First-principles data

1. WNb5Al2 in P-4m2: PET-OMat-S (machine-learned potential) bulk modulus K 160 GPa
2. Pd2Cu3Ni2 in R3m: SevenNet-0 (machine-learned potential) bulk modulus K 170 GPa
3. K2LiBi in Cmcm: r²SCAN bulk modulus K 14 GPa
4. MgGa2S2Se2 in P1: HSE06 bulk modulus K 39 GPa